Calculated properties

Within DFT (LDA), Cl6 Cs2 Sc1 Tl1 in P4/mmm, No. 123 is found to have a density of states within about 0.2 eV of the Fermi level of 0.165 states/eV per atom. Within LAK, Co1 Ni2 Pd1 Si4 in Pm, No. 6 is found to have a density of states within about 0.2 eV of the Fermi level of 0.241 states/eV per atom.